DFT results

crystal & space group & system & functional & remark & activation energy of diffusion at a fixed vacancy concentration [eV] \\
\hline
cubic AlRh & Pm$\bar{3}$m, No. 221 & Mn diffusion by exchange with a vacancy, on Al's site, paired with a vacancy of Al & optB86b-vdW on r²SCAN geometries & the same calculation in r2SCAN missed its lab check & 2.61 \\
cubic ZrN & Fm$\bar{3}$m, No. 225 & Os diffusion by exchange with a vacancy, on Zr's site, paired with a vacancy of Zr & optB86b-vdW on r²SCAN geometries & the same calculation in r2SCAN missed its lab check; a structure wasn't relaxed in its final electronic state & 2.71 \\
orthorhombic TiSi & Pnma, No. 62 & Fe diffusion by exchange with a vacancy, on Ti's site, paired with a vacancy of Ti, axes b < c < a & RPBE on r²SCAN geometries & the same calculation in r2SCAN missed its lab check & 2.69 \\
TiTaN2 & I41/amd & In migration by the vacancy mechanism, an ordered alloy, on N's site, paired with a vacancy of N & PBEsol on r²SCAN geometries & the same calculation in r2SCAN missed its lab check & 1.28 \\
hexagonal AlTi$_2$N & P6$_3$/mmc, No. 194 & Cr diffusion by exchange with a vacancy, on Al's site, paired with a vacancy of Al & RPBE on r²SCAN geometries & the same calculation in r2SCAN missed its lab check & 0.81 \\
cubic AlOs & Pm$\bar{3}$m, No. 221 & Au diffusion by exchange with a vacancy, on Os's site, paired with a vacancy of Os & optB86b-vdW on r²SCAN geometries & the same calculation in r2SCAN missed its lab check; an upper bound & 2.78 \\
cubic RuSi & Pm$\bar{3}$m, No. 221 & Li diffusion by exchange with a vacancy, on Si's site, paired with a vacancy of Si & optB86b-vdW on r²SCAN geometries & the same calculation in r2SCAN missed its lab check; may not be converged with the cell's size & 2.49 \\
trigonal Ta$_2$N & P$\bar{3}$1m, No. 162 & Ge diffusion by exchange with a vacancy, on Ta's site, paired with a vacancy of Ta & PBEsol on r²SCAN geometries & the same calculation in r2SCAN missed its lab check & 2.86 \\